Simulation summary

PBEsol ΔSCF on r2SCAN+rVV10 geometries gives a surface Ru atom (bonded to H and 9 Ru; level with the adsorbate-free surface's top heavy atom; one of 3 alike) beside adsorbed atomic H on bare Ru(0001) (coverage 0.99 per nm²) a Ru 3d5/2 core-electron binding energy (CEBE) from E$_{F}$ on a scale anchored to one measured line of 279.69 eV and a XPS chemical shift of Ru 3d5/2 from the substrate component of -0.30 eV.